Computed values

We ran harmonic transition-state theory on optB88-vdW//rev-vdW-DF2 on the reaction Ru(dmbd)(CO)3* → Ru(dmbd)(CO)2* + CO* on Ru(0001) precovered with 7.5 NH per nm² (1.59 nm² cell, dmbd: 2,3-dimethylbutadiene) (remark: the same calculation in rev-vdW-DF2 missed its lab check on clean surfaces' barriers; may be too fast, as any rise to the separated fragments isn't counted) and found that its log10 of the rate constant of the forward reaction in s⁻¹ at 200 °C is 12.3, its log10 of the rate constant of the forward reaction in s⁻¹ at 300 °C is 12.6, its log10 of the rate constant of the forward reaction in s⁻¹ at 400 °C is 12.8 and its log₁₀ of the reaction probability per gas-surface collision at 300 °C, without blocking by the layer is 0.0.
When CH3OH* → CH2OH* + H* on Cp-precovered Mo(110) (2.3 Cp/nm²) (1.75 nm² surface supercell) is calculated with harmonic transition-state theory on RPBE//rev-vdW-DF2 (remark: the reactant is unbound in this method, so this means little), the log10 of the rate constant of the forward reaction in s⁻¹ at 200 °C is 4.1, the log10 of the rate constant of the forward reaction in s⁻¹ at 300 °C is 5.6 and the log10 of the rate constant of the forward reaction in s⁻¹ at 400 °C is 6.6.